Relaxed structures from a DFT study of the gas-phase oxidative addition Rh(hfac)(CO)2 + H2 → RhH2(hfac)(CO)2; hfac: hexafluoroacetylacetonate

They can include metastable forms and fragments. Learned potentials proposed many of the starting structures.

A free molecule (7 C, 6 F, 3 H, 4 O and 1 Rh atoms, singlet), relaxed in ωB97X-D3(BJ):
21
pbc="F F F"
Rh 0.641 0.68 1.875
C 0.659 2.568 1.435
O 0.692 3.681 1.245
C 0.759 -1.064 2.714
O 0.848 -2.047 3.261
H 0.012 1.129 3.201
H 1.968 0.969 2.591
O -1.257 0.288 0.912
C -1.394 -0.131 -0.261
C -0.417 -0.441 -1.221
H -0.75 -0.793 -2.194
C 0.964 -0.322 -0.997
O 1.579 0.055 0.026
C 1.924 -0.704 -2.153
F 2.723 -1.712 -1.769
F 1.28 -1.093 -3.266
F 2.697 0.345 -2.473
C -2.883 -0.313 -0.651
F -3.527 0.861 -0.559
F -3.048 -0.774 -1.902
F -3.472 -1.181 0.186
